Computed values

PBE predicts that monoclinic Si$_3$CGe$_2$ [#8] has an electronic DOS in a window of about ±0.4 eV centered on the Fermi energy of 0.089 states/eV per atom.
r²SCAN gives O substituting for N in Zr2N [P42/mnm] (1 in 8) an electronic DOS in a window of about ±0.4 eV centered on the Fermi energy of 0.453 states/eV per atom.
PBE gives Sc at the Nb position in a sheet of NbWS$_4$ (1 of 6 replaced) an electronic DOS in a window of about ±0.4 eV centered on the Fermi energy of 0.419 states/eV per atom.
r²SCAN predicts that Zn substituting for Cu (next to 8 Ni and 4 Sn) in Ni3AgCu2Sn2 [Cmmm] (25% Zn) has an electronic DOS in a window of about ±0.4 eV centered on the Fermi energy of 0.396 states/eV per atom.